First-principles data

compound, symmetry, system, functional, remark, result, experimental value
Nb₃Cu₅, "P4/mmm, no. 123", -, SevenNet-l3i5 (machine-learned potential), doubtful: it relaxed to a cell whose proportions differ from the given one's by over 8%, E_f 0.13 eV per atom, -
Hg₃Zn₅S₇Se, "P3m1, no. 156", -, PET-MAD-S 1.6 (machine-learned potential), without LO-TO splitting, highest-frequency Γ mode without LO–TO splitting 331 cm⁻¹, -
NbW₃Se₇Te, "P3m1, no. 156", -, HSE06+D3(BJ), doubtful: it includes the strain energy of another functional's geometry, E_f -0.61 eV per atom, -
V₂TaNbO₈, "Cmm2, no. 35", non-spin-polarized, r²SCAN, -, DOS near EF (about ±0.4 eV) 0.559 states/eV per atom; energy relative to the ferromagnetically initialized configuration 861.4 meV per V atom, -
KCaSbCl₆, "P312, no. 149", -, MS2, doubtful: it includes the strain energy of another functional's geometry, E_f -1.76 eV per atom, -
NiPd₂Fe, "P4/mmm, no. 123", -, r²SCAN, doubtful, mean Fermi speed 3.509 10⁵ m/s, -
RuOCl₂, "Immm, no. 71", at p = 2 GPa, HSE06+D3(BJ), -, computed energy gap 0.00 eV, -
MgLi₂SiS₄, "P1, no. 1", -, PET-MAD-S 1.6 (machine-learned potential), -, total energy with respect to the I4̄2m-ordered phase 101.1 meV/atom, -
rhombohedral tungsten disulfide, -, under uniaxial strain of +1% in the [11̄00] direction, HSE06+D3, -, computed energy gap 1.70 eV, "unstrained WS2 (3R, R3m): optical gap = 2.07 eV"
mercury tungstate, "I4₁/a, no. 88", -, SevenNet-l3i5 (machine-learned potential), -, lowest optical-branch frequency at the BZ center (negative for an imaginary mode) 41.49 cm⁻¹, -
MnCN2, P63/mmc, on the lattice of CoCN2, MS2, -, DOS near EF (about ±0.2 eV) 0.222 states/eV per atom; DOS spin polarization near EF -22.02 %; largest local magnetic moment (spin contribution) 1.028 μ_B, -
Hg₆S₂Se₃Te, "Pm, no. 6", -, r²SCAN, -, volume per atom 29.4 Å^3/atom, -